Calculated properties

compound & space group & system & theory & result & observed \\
\hline
TiSSe & - & sheet, +3% uniaxial strain in its plane, at right angles to a shortest lattice vector, other dimensions held & r2SCAN meta-GGA & energy relative to the unstrained structure 5.858 meV per atom; uniaxial stress as force per unit width (positive for tension) 2.129 N/m & - \\
rutile TiO2 & P42/mnm & at 6 GPa & DFT-LDA & mh* (harmonic average over directions) 2.383 m_e & TiO2 (anatase, I41/amd) at ambient pressure: hole mass = 0.8 m_e \\